Task: estimate the rev-vdW-DF2//r2SCAN+rVV10 result for the reaction Sc* + NbCl5(g) → [1 Nb in Sc's place, with 2 Cl adsorbed]* + ScCl3(g) at a top Sc atom (originally bonded to 5 O) on clean Sc2O3(111) surface of the bixbyite phase (1.67 nm² surface cell) (remark: not checked against measurements).
Answer: reaction energy of the conversion -2.92 eV